Simulation summary

amorphous HfO2 with 6.7 OH per 100 Å² of surface, reaction [C2H5S]* + HfCl4 → Cl* + [C2H5S]HfCl3 at a full inhibitor layer of ethanethiol (bound by EtSH + OH* → C2H5S* + H2O; 3.3 per nm²), 1.19 nm² supercell, gas pressure 10 Pa by transition-state theory on HSE06-D3(BJ)//r2SCAN+rVV10 (remark: not checked against measurements; from a constrained structure, not a true saddle; one patch of a glass that a learned potential made; the constraint may raise the top; the products lie above the transition state; with estimated vibrations) => log10 of the rate constant from the adsorbed state in s⁻¹ at 250 °C 4.0
molybdenum [Im-3m, cubic], Ta_Mo defect by LAK + defect scattering theory (remark: spin-orbit coupling would change it) => dρ_0/dc (c → 0) 0.373 μΩ cm per at.%
rock-salt titanium(III) nitride [Fm-3m, cubic], Hf_Ti defect by RPBE (remark: not checked against measurements) => defect relaxation volume 5.3 Å³, biaxial strain coefficient of the formation energy, (001) plane, tensile strain positive -134 meV/%, ∂E_form/∂ε for [100] uniaxial loading with free lateral relaxation, tensile strain positive -55 meV/%
[TiO(C2H3O2)(OH)3(H2O)]²⁻(aq), octahedral, singlet, ligand bound by 1 carboxyl O; ligand, in any protonation state: acetate by B3LYP-D4/C-PCM with 12 explicit outer waters => mean length of the Ti–O bonds to the ligand's carboxyl donors 2.533 Å, mean Ti–oxo bond distance 1.711 Å, mean Ti–O(hydroxo) distance 1.943 Å, average Ti–OH₂ bond length 2.265 Å, total number of HBs donated to the outer solvating waters 2, total number of HBs accepted from the outer solvating waters 8